With HSE06, we obtain for V_O–S complex near the a-SiO₂/a-InGaZnO₄ interface (depth in a-SiO₂ = 1.6 Å, relative to interface 1) (remark: one site in one model; shallow levels aren't counted) an equilibrium trap charge state with EF at Ev of a-InGaZnO₄ of 2 e and a charge state of lowest formation energy at the conduction band minimum of amorphous InGaZnO₄ of 0.00 e.